Calculated properties

When electrons in YAlO3 [R-3c] is calculated with HSE06 + spin-orbit coupling, the thermoelectric power at 900 K and a carrier density of 1e+18 cm⁻³ is -741 uV/K, the thermoelectric power at 900 K and a carrier density of 1e+19 cm⁻³ is -543 uV/K, the thermoelectric power at 900 K and a carrier density of 1e+20 cm⁻³ is -346 uV/K and the thermoelectric power at 900 K and a carrier density of 1e+21 cm⁻³ is -160 uV/K.

We ran r2SCAN + spin-orbit coupling on conduction-band electrons in In2Ag2Te3S [C2] (remark: The undoped crystal's own electrons and holes change the coefficient by 10 μV/K or more up to 10¹⁸ per cm³ at 900 K, and the second set's often at heavier doping and lower temperature too. Those values hang on the gap, and on giving electrons and holes the same relaxation time. r2SCAN usually makes a gap too narrow. HSE06 gives these bands a gap of 0.94 eV) and found that its thermoelectric power at 900 K and a carrier density of 1e+18 cm⁻³ is -272 uV/K, its thermoelectric power at 900 K and a carrier density of 1e+19 cm⁻³ is -166 uV/K and its thermoelectric power at 900 K and a carrier density of 1e+20 cm⁻³ is -73 uV/K.